DFT results

[r²SCAN+D3(BJ)] Zn6Cu6Mg [P6/mmm, hexagonal], neutral zinc-site vacancy (VZn) (6-fold site), 39-site supercell, all Δμ = 0 relative to the elemental phases: energy of formation = 1.35 eV
[HSE06+D3(BJ)] Ga2In2Se3Te [Cm, monoclinic], neutral tellurium-on-selenium antisite (TeSe) (site 2 of 3), 48-site supercell, all Δμ = 0 relative to the elemental phases (remark: doubtful: it includes the strain energy of another functional's geometry): energy of formation = 0.57 eV
[DFT (LDA)] WNbS2Se2 [P3m1, trigonal], neutral tungsten self-interstitial (W_i), 48-site supercell, all Δμ = 0 relative to the elemental phases (remark: doubtful: it includes the strain energy of another functional's geometry): energy of formation = 4.66 eV
[r²SCAN+SOC] Sc4PSe2S [P2/m, monoclinic], neutral sulfur self-interstitial (S_i), 32-site supercell, all Δμ = 0 relative to the elemental phases (remark: doubtful: it includes the strain energy of another functional's geometry): energy of formation = 2.18 eV
[DFT-PBEsol] RhIn5 [Pmma], neutral In vacancy (site 1 of 4), 24-atom cell, Rh-rich: energy of formation = 0.84 eV
[MS-PBEl] AlCoFe [P3m1, trigonal], neutral iron-on-cobalt antisite (FeCo) (14-fold site), 36-site supercell, all Δμ = 0 relative to the elemental phases (remark: doubtful: it includes the strain energy of another functional's geometry): energy of formation = 0.55 eV
[r²SCAN+D3(BJ)] Pd6Ag5Sn [P2/m], neutral Pd-on-Ag antisite (next to 4 Ag and 8 Pd), 24-atom cell, from the pure elements: energy of formation = 0.23 eV
[DFT-PBEsol] Ti3Sc [Pmmn, orthorhombic], neutral titanium-site vacancy (VTi) (site 1 of 2), 32-site supercell, μ_Ti at the Ti-rich limit: energy of formation = 2.23 eV
[DFT-r2SCAN] ZnCu7 [Fm-3m, cubic], neutral copper-on-zinc antisite (CuZn), 32-site supercell, μ_Cu at the Cu-rich limit: energy of formation = -0.06 eV
[DFT-r2SCAN] CuNi2Co [I-4m2, tetragonal], neutral copper-on-nickel antisite (CuNi) (site 1 of 2), 36-site supercell, all Δμ = 0 relative to the elemental phases: energy of formation = 0.20 eV
[DFT-HSE06] Zn15Cu [P-6m2, hexagonal], neutral oxygen interstitial (O_i), 48-site supercell, μ_Zn at the Zn-rich limit (remark: doubtful: it includes the strain energy of another functional's geometry): energy of formation = -0.93 eV
[BLYP] HgZn5Se3Te3 [P3m1], neutral Te interstitial, 36-atom cell, from the pure elements (remark: doubtful: it includes the strain energy of another functional's geometry): energy of formation = 3.31 eV
[SevenNet-l3i5 (machine-learned potential)] UBaSi2O8 [Cmcm, orthorhombic], neutral oxygen-site vacancy (VO) (site 3 of 5), 24-site supercell, all Δμ = 0 relative to the elemental phases: energy of formation = 3.62 eV
[PET-OMat-S (machine-learned potential)] Ti2TaC2Si [P-3m1, trigonal], neutral nitrogen interstitial (N_i), 48-site supercell, all Δμ = 0 relative to the elemental phases: energy of formation = -0.71 eV
[BEEF-vdW] Pt3Pd3GeSi2 [P3], neutral Pt vacancy, 27-atom cell, from the pure elements (remark: doubtful: it includes the strain energy of another functional's geometry): energy of formation = 1.16 eV
[DFT-r2SCAN] TaHf2Ge6 [C222, orthorhombic], neutral hafnium-site vacancy (VHf), 36-site supercell, all Δμ = 0 relative to the elemental phases: energy of formation = 3.64 eV
[DFT-HSE06] MgNa4Si2Se6 [C2, monoclinic], neutral selenium-site vacancy (VSe) (site 1 of 3), 26-site supercell, all Δμ = 0 relative to the elemental phases (remark: doubtful: it includes the strain energy of another functional's geometry): energy of formation = 2.85 eV
[MACE-MPA-0+D3(BJ) (machine-learned potential)] BaP2O4H4 [P2/c, monoclinic], neutral oxygen-site vacancy (VO), 44-site supercell, all Δμ = 0 relative to the elemental phases: energy of formation = 4.60 eV
[MACE-MPA-0 (machine-learned potential)] SiAsS, neutral arsenic-site vacancy (VAs) in a sheet, 36-site supercell, all Δμ = 0 relative to the elemental phases (remark: doubtful): energy of formation = 1.25 eV
[r²SCAN+D4] Zn3Cd5S7Se [P3m1, trigonal], neutral selenium-on-sulfur antisite (SeS) (site 7 of 7), 48-site supercell, all Δμ = 0 relative to the elemental phases (remark: doubtful: it includes the strain energy of another functional's geometry): energy of formation = 0.22 eV
[DFT-PBEsol] TaZr2C2 [C2/c, monoclinic], neutral carbon-site vacancy (VC), 30-site supercell, all Δμ = 0 relative to the elemental phases: energy of formation = 2.52 eV
[DFT-PBEsol] Ti3Ir4In [P4/mmm], neutral In vacancy, 32-atom cell, from the pure elements: energy of formation = 1.96 eV
[MACE-MPA-0 (machine-learned potential)] TiPt3Te8 [P-3m1], neutral Te vacancy (site 1 of 4), 36-atom cell, from the pure elements (remark: doubtful: it includes the strain energy of another functional's geometry): energy of formation = 1.43 eV
[DFT-r2SCAN] NbSc6O12 [R-3, rhombohedral], neutral niobium-on-scandium antisite (NbSc), 38-site supercell, all Δμ = 0 relative to the elemental phases: energy of formation = -3.23 eV
[DFT-PBEsol] Ta2AlLaO8 [Cm, monoclinic], neutral tantalum-site vacancy (VTa) (site 2 of 2), 48-site supercell, all Δμ = 0 relative to the elemental phases: energy of formation = 13.43 eV
[SevenNet-l3i5 (machine-learned potential)] Ni4PdW [F-43m, cubic], neutral nickel-on-palladium antisite (NiPd), 24-site supercell, all Δμ = 0 relative to the elemental phases: energy of formation = 0.32 eV
[DFT (LDA)] ScZrSnC [P-6m2], neutral Sc-on-Zr antisite, 32-atom cell, from the pure elements (remark: doubtful: it includes the strain energy of another functional's geometry): energy of formation = 0.27 eV
[DFT-HSE06] Cu4La2CaSi4 [Immm, orthorhombic], neutral silicon-site vacancy (VSi) (3-fold site), 33-site supercell, all Δμ = 0 relative to the elemental phases (remark: doubtful: it includes the strain energy of another functional's geometry): energy of formation = 2.10 eV
[DFT-PBEsol] Fe2Y2CSi2 [C2/m, monoclinic], neutral yttrium-site vacancy (VY), 28-site supercell, all Δμ = 0 relative to the elemental phases: energy of formation = 4.66 eV
[DFT-HSE06] Au3Ba2Si [Pmm2, orthorhombic], neutral carbon interstitial (C_i), 24-site supercell, all Δμ = 0 relative to the elemental phases (remark: doubtful: it includes the strain energy of another functional's geometry): energy of formation = 0.66 eV
[PET-MAD-S 1.6 (machine-learned potential)] Al2YLa [Fm-3m, cubic], neutral yttrium-site vacancy (VY), 32-site supercell, all Δμ = 0 relative to the elemental phases: energy of formation = 2.45 eV
[r²SCAN+D4] InGa4Al2P7 [R3m], neutral In-on-P antisite (site 3 of 7), 42-atom cell, from the pure elements (remark: doubtful: it includes the strain energy of another functional's geometry): energy of formation = 4.23 eV